First-principles data

Q: What does r²SCAN give for Ni$_{4}$BC [No. 164] (superlattice, 2/2 stacking)?
A: The density is 7.814 g/cm³, the mean distance to the nearest neighbour is 1.958 Å, the lattice constant a is 2.641 Å, the lattice constant c is 18.13 Å, the mean distance from B to its 6 nearest neighbours is 1.995 Å and the mean distance from C to its 6 nearest neighbours is 1.923 Å.

Q: What does r2SCAN+D3(BJ) give for ordered ZrSnS$_{2}$Se$_{1.5}$Te$_{0.5}$ [No. 156] (superlattice, 4/4 stacking)?
A: The density is 5.050 g/cm³, the mean distance to the nearest neighbour is 2.645 Å, the lattice constant a is 3.756 Å, the lattice constant c is 49.11 Å, the mean distance from Sn to its 6 nearest neighbours is 2.671 Å and the mean distance from Zr to its 6 nearest neighbours is 2.656 Å.

Q: What does r²SCAN give for HfCr$_{2}$ [No. 227]?
A: The density is 10.69 g/cm³, the mean distance to the nearest neighbour is 2.638 Å, the lattice constant a is 7.054 Å and the mean distance from Hf to its 16 nearest neighbours is 2.957 Å.
When it is measured, a = 7.15 Å (C15 Cu2Mg type, marked 1200°). When HfCr2 (C14, P63/mmc) is measured, the density is 10.2 g/cm³.

Task: estimate the r²SCAN result for Cu$_{2}$CrSbTe$_{4}$ [No. 166] (superlattice, 1/1 stacking).
Answer: density 5.409 g/cm³, mean distance to the nearest neighbour 2.546 Å, lattice constant a 4.235 Å, lattice constant c 48.11 Å, mean distance from Cr to its 6 nearest neighbours 2.809 Å and mean distance from Sb to its 6 nearest neighbours 3.032 Å

Q: What does r²SCAN give for ZrTiTa2V4Ge4 [Pmm2] (1 + 1 superlattice)?
A: The density is 8.886 g/cm³, the mean distance to the nearest neighbour is 2.584 Å, the lattice constant a is 3.663 Å, the lattice constant b is 7.109 Å, the lattice constant c is 7.143 Å and the mean distance from Ti to its 5 nearest neighbours is 2.627 Å.

Task: estimate the r²SCAN result for Ta2Ti2WRu3 [P4/mmm] (4 + 4 superlattice).
Answer: density 12.70 g/cm³, mean distance to the nearest neighbour 2.694 Å, lattice constant a 3.135 Å, lattice constant c 25.13 Å, mean distance from Ti to its 8 nearest neighbours 2.702 Å and mean distance from Ta to its 8 nearest neighbours 2.733 Å

Task: estimate the r²SCAN result for ordered InSe$_{0.5}$S$_{0.5}$ [No. 129] (superlattice, 4/4 stacking).
Answer: density 5.903 g/cm³, mean distance from Se to its 6 nearest neighbours 2.911 Å and mean distance from S to its 6 nearest neighbours 2.856 Å

Q: What does r²SCAN give for ordered Ag$_{2}$In$_{0.5}$Ga$_{0.5}$ [No. 12] (superlattice, 2/2 stacking)?
A: The density is 9.514 g/cm³, the mean distance to the nearest neighbour is 2.849 Å, the lattice constant a is 5.157 Å, the lattice constant b is 8.794 Å, the lattice constant c is 9.482 Å and the β of the conventional cell is 90.26 °.

Task: estimate the r²SCAN result for CuAgCd$_{10}$ [No. 123] (superlattice, 1/1 stacking).
Answer: density 8.847 g/cm³, mean distance to the nearest neighbour 2.979 Å, lattice constant a 3.098 Å, lattice constant c 25.33 Å, mean distance from Ag to its 12 nearest neighbours 3.008 Å and mean distance from Cu to its 12 nearest neighbours 2.871 Å

Task: estimate the r²SCAN result for In2Al2N3P [R3m].
Answer: density 4.976 g/cm³, mean distance to the nearest neighbour 2.059 Å, lattice constant a 3.401 Å, lattice constant c 35.65 Å and mean distance from In to its nearest neighbour 2.152 Å

Task: estimate the r²SCAN result for CVMo [No. 164] (superlattice, 4/4 stacking).
Answer: density 7.519 g/cm³, mean distance to the nearest neighbour 2.061 Å, lattice constant a 2.973 Å, lattice constant c 18.34 Å, mean distance from V to its 3 nearest neighbours 2.029 Å and mean distance from Mo to its 3 nearest neighbours 2.111 Å

Q: What does r²SCAN give for La$_{2}$PdPtGe$_{4}$ [No. 12] (superlattice, 2/2 stacking)?
A: The density is 8.539 g/cm³, the mean distance to the nearest neighbour is 2.693 Å, the lattice constant a is 17.36 Å, the lattice constant b is 4.407 Å, the lattice constant c is 8.846 Å and the β of the conventional cell is 90.02 °.